{"compound": "WTi3O8", "space_group": "C222", "method": "DFT-r2SCAN", "highest spin moment of any atom [μ_B]": 0.618}
{"compound": "CrTaO4", "space_group": "Pmn21", "system": "(100) surface plane, slab thickness = 6.1 Å", "method": "DFT-PBEsol", "highest spin moment of any atom [μ_B]": 2.177}
{"compound": "GeSi5N8", "space_group": "I-4", "system": "neutral N vacancy (next to 3 Si), 28-atom supercell", "method": "DFT-PBEsol", "highest spin moment of any atom [μ_B]": 0.166}
{"compound": "P2-type NaCoO2", "system": "Mn atom occupying a Co lattice site, substitution level 1/8", "method": "DFT-PBE", "highest spin moment of any atom [μ_B]": 2.311}